Simulation summary

With our DFT code (PBE), we obtain for Pt(111) at +2% strain, 140 °C, 100 Pa a minimum exchange energy with the second layer of 0.00 eV, a barrier for the reaction of OH with atomic hydrogen of 0.28 eV and a log10(time to clean [s]) of 0.40.
With VASP (PBEsol), we obtain for CdTe:Li (N_Li = 10^20.7 cm⁻³, T_growth = 1000 °C, anion share = 1) (remark: in holes, at the solubility limit) a log10 doping limit (cm⁻³) of 20.14.
Calculations on MgGaIO6 [P312] with r2SCAN+rVV10 yield a magnetization M of 0.00 μB per atom.
With r²SCAN, we obtain for ErCo2B2 [I4/mmm] a volume per atom of 11.4 A^3/atom.
Calculations on Ra2BaTiO5 [Ima2] with r²SCAN yield an enthalpy of formation of -3.10 eV/atom.
Calculations on NbVO5 [Cm] with r2SCAN+D4 yield an enthalpy of formation of -2.69 eV/atom.
With r²SCAN, we obtain for the (20-21) surface of ThAuSi [P-6m2] a surface formation energy of 1.51 J/m2.
Calculations on SrThSb [P4/nmm] with r2SCAN+rVV10 yield a magnetization M of 0.00 μB per atom.
Calculations on Na3Y8Ir9 [P4/mmm] with r2SCAN+rVV10 yield a magnetization M of 0.00 μB per atom.
With HSE06+D3, we obtain for TlPb2O2Br [P4/nmm] a volume per atom of 22.6 A^3/atom.
With r²SCAN, we obtain for Si: the Si(001) surface with 1 Br, 1 Cl, 1 Si and 1 H added, structure b08bd3 a ΔE vs. initial structure of -0.53 eV.
With VASP (PBEsol, Makov-Payne), we obtain for AlGaN of 80% aluminum composition grown at 900 °C and Δμ(N) = −0.75 eV with 10^19.5 silicon atoms per cm³ a base-10 logarithm of the conduction-band electron density in cm⁻³ of 18.43 and a supersaturation μ − μ_sat of the donor species of 0.371 eV.